The (11-20) surface plane of rhombohedral dimolybdenum carbide (Mo2C) [R-3m] (slab thickness = 7.4 Å) was studied in GGA-PBEsol, where its calculated VBM–CBM gap equals 0.00 eV. Measurements on bulk MoC0.5 (alloy, β, hexagonal, P63/mmc) find a band gap of 0 eV (a metal, no gap).
The V_Sb⁰ defect in tetragonal Mg4SnSb [P4/mmm] (48 atoms per supercell) was studied in r²SCAN (remark: doubtful), where its electronic DOS in a window of about ±0.4 eV centered on the Fermi energy equals 0.305 states/eV per atom.
The Ni_Ru defect in orthorhombic Ta2RuCo5 [Cmmm] (substituted fraction x = 1/4) was studied in GGA-PBEsol, where its electronic DOS in a window of about ±0.4 eV centered on the Fermi energy equals 1.078 states/eV per atom.
trigonal Cs2ThI6 [P-3m1] was studied in r2SCAN+D4, where its V/N equals 48.1 Å³ per atom.